formula; symmetry; system; functional; computed band gap [eV]
BTe3O3F15; P63/m, no. 176; -3% biaxial strain parallel to (0001); GW (G0W0@r²SCAN); 9.07
Ag2Al; Pmmn, no. 59; -; MS2; 0.00
ZrTeS2; Pm, no. 6; +3% biaxial strain in (001), no Poisson relaxation; HSE06+D3(BJ); 1.01
LaYCu2O4; P-3m1; -; DSH; 4.84
ZrSi3CGe3; P3m1, no. 156; -; rSCAN; 0.00
YMn3Al3GaO12; R-3; spins 120° order; HISS; 5.43
Mn2C; Pnnm, no. 58; ferromagnetic alignment; DFT (PBEsol); 0.00
HgBe2SeTe2; C222, no. 21; -; r2SCAN meta-GGA; 0.00
RbYBiH; R3m, no. 160; -; HSE06 hybrid DFT; 2.33
C6F4I2; P21/c, no. 14; at p = 1.5 GPa; r²SCAN+D3(BJ)-ATM+SOC; 3.22
Ca3HfTiO7; I4mm; -; GW (G0W0@r²SCAN); 3.70
MnFePdNi5; Amm2, no. 38; -; HSEsol; 0.00